Simulation summary

## H interstitial near the m-ZrO2(001)/a-SiO2 interface, z = 1.5 Å into a-SiO2 (z = 0 at interface 1), nearest bonded atoms 1 O at q = +1 and 1 Si at q = -1
DFT-HSE06 results
remark: one site in one model; a metastable level; includes a wider rearrangement of the stack; the H stays a proton, with its electrons on the stack's own atoms; this method missed its lab check
(0/-1) charge transition level above the VBM of monoclinic ZrO2: 3.31 eV
(0/-1) CTL below the CBM of m-ZrO2: 1.90 eV
(0/-1) charge transition level above the VBM of amorphous SiO2: 3.85 eV
trap level (0/-1) below EC of a-SiO2: 3.62 eV